Calculated properties

Task: estimate the SG4 result for orthorhombic ordered Hf1.5Ti0.5Ir3 (Amm2).
Answer: formation energy -0.6 eV per atom

Q: What does mBEEF give for monoclinic RaSr4O5 (C2/m) (remark: doubtful: it includes the strain energy of another functional's geometry)?
A: The formation energy is -2.9 eV per atom.

Task: estimate the r²SCAN+rVV10 result for cubic GeSe.
Answer: formation energy -0.2 eV per atom
In the lab, GeSe (Pnma) shows a formation enthalpy of -50.3 kJ/mol (298.15 K, fluorine combustion calorimetry).

Q: What does DFT (r2SCAN) give for monoclinic Zn5Al2 (C2/c)?
A: The formation energy is 0.1 eV per atom.

Task: estimate the DFT-PBEsol result for tetragonal AgGa5 (I4/mcm).
Answer: formation energy 0.0 eV per atom

Task: estimate the PET-MAD-S 1.6 (machine-learned potential) result for tetragonal Sr4GeS5 (I4/m).
Answer: formation energy -2.0 eV per atom

Task: estimate the r²SCAN+SOC result for rhombohedral AuAlSe2 (R-3m).
Answer: formation energy -0.6 eV per atom

Task: estimate the PET-MAD-S 1.6 (machine-learned potential) result for rhombohedral Zr5Cd2C3 (R-3m).
Answer: formation energy -0.8 eV per atom

Q: What does SevenNet-l3i5 (machine-learned potential) give for tetragonal PbHfO3 (I4/m)?
A: The formation energy is -2.5 eV per atom.

Q: What does MACE-MPA-0 (machine-learned potential) give for Ca2SiTe4 (Imma) (Imma order with 62% unlike pairs)?
A: The formation energy is -0.7 eV per atom.

Task: estimate the DFT (r2SCAN) result for hexagonal CaHgGe (P6_3/mmc).
Answer: formation energy -0.5 eV per atom

Task: estimate the r²SCAN+D3(BJ) result for hexagonal Ga2Al3B3P8 (P-6m2).
Answer: formation energy 0.2 eV per atom

Task: estimate the DFT (r2SCAN) result for trigonal LiNa2F6 (P321) (remark: doubtful: a missing or small moment may come from starting with too little spin, or none).
Answer: formation energy -1.7 eV per atom

Q: What does PET-OMat-S (machine-learned potential) give for trigonal W4AgRhAl6 (P-3m1)?
A: The formation energy is -0.1 eV per atom.

Task: estimate the DFT (r2SCAN) result for tetragonal Zn5In2S8 (I-4m2).
Answer: formation energy -0.9 eV per atom

Task: estimate the MACE-MPA-0 (machine-learned potential) result for orthorhombic Sr2AuIn (Amm2).
Answer: formation energy -0.6 eV per atom

Q: What does PET-MAD-S 1.6 (machine-learned potential) give for VSiSe (P4/nmm) (remark: doubtful: it includes the strain energy of another functional's geometry)?
A: The formation energy is -0.5 eV per atom.

Task: estimate the PET-MAD-S 1.6 (machine-learned potential) result for trigonal Ga3B3As4Bi2 (P3m1).
Answer: formation energy 0.1 eV per atom

Task: estimate the r²SCAN+rVV10 result for Cd2ZnS2Te (P3m1) (remark: doubtful: it includes the strain energy of another functional's geometry).
Answer: formation energy -0.6 eV per atom

Q: What does rev-vdW-DF2 give for TiPt2Se3Te3 (P3m1) (remark: doubtful: it includes the strain energy of another functional's geometry)?
A: The formation energy is -0.5 eV per atom.

Q: What does SevenNet-l3i5 (machine-learned potential) give for rhombohedral HgGaSbTe (R3m)?
A: The formation energy is -0.2 eV per atom.

Q: What does DFT-PBEsol give for orthorhombic MnFe4Ni3 (Pmm2) (remark: doubtful)?
A: The formation energy is 0.0 eV per atom.

Q: What does RPA@r²SCAN give for orthorhombic SiH3Cl (Cmc2_1)?
A: The formation energy is -0.4 eV per atom.

Task: estimate the PET-OMat-S (machine-learned potential) result for ScIr2Hf (Fm-3m).
Answer: formation energy -1.0 eV per atom